First-principles data

pyrite-type OsS2 in Pa-3, (001) surface, 8.5 Å film / DFT-PBE / VBM depth below vacuum: 4.8 eV
tetragonal AuPS4 in I-4, tetragonal, (100) facet, film thickness 16.4 Å / DFT-PBE / VBM depth below vacuum: 5.7 eV
monoclinic TiPtSe3Te in Pm, monoclinic, 2D form, 2-layer / r2SCAN+D3(BJ) (remark: doubtful) / VBM depth below vacuum: 5.0 eV
rhombohedral Sr2OS in R-3m, rhombohedral, (11-20) facet, film thickness 4.0 Å / DFT-PBEsol / VBM depth below vacuum: 4.3 eV
ilmenite zinc metastannate, (0001) facet, film thickness 19.1 Å / DFT (LDA) / VBM depth below vacuum: 7.3 eV
BaYbPBr in R3m, (11-20) surface, 8.9 Å film / HSEsol (remark: 4f levels left out) / VBM depth below vacuum: 3.9 eV
trigonal Sc2Ge2S5 in P-3m1, trigonal, 2D form, 2-layer / vdW-DF-cx / VBM depth below vacuum: 5.9 eV
wurtzite GaP in P63mc, (11-20) surface, 5.7 Å film / HSE06@PBE / VBM depth below vacuum: 6.1 eV; vs experiment: GaP (F-43m): ionisation energy = 6.05 eV
BaAgAs in P63/mmc, (11-20) surface, 4.5 Å film / optB88-vdW / VBM depth below vacuum: 3.6 eV
GaAlP2 in P3m1, (11-20) surface, 7.8 Å film / LAK / VBM depth below vacuum: 6.1 eV
rhombohedral InAlO3 in R3m, rhombohedral, (11-20) facet, film thickness 9.7 Å / HSE06@PBE / VBM depth below vacuum: 7.0 eV
rhombohedral InGaO3 in R-3, rhombohedral, (0001) facet, film thickness 9.5 Å / DFT-PBEsol / VBM depth below vacuum: 6.4 eV
rhombohedral BiSbI6 in R3, rhombohedral, 2D form, 1 ML / PBE+D3 / VBM depth below vacuum: 6.2 eV
GeSe2 in Fdd2, (010) surface, 22.1 Å film / DFT-PBE / VBM depth below vacuum: 5.7 eV
monoclinic ordered Cd0.5Hg0.5Cl2 in C2/m, monoclinic, 2D form, 1 ML / PBE+D3(BJ) / VBM depth below vacuum: 7.7 eV
monoclinic In5GaTe2Se4 in Cm, monoclinic, 2D form, 2-layer / PBE+D3(BJ) (remark: doubtful) / VBM depth below vacuum: 5.5 eV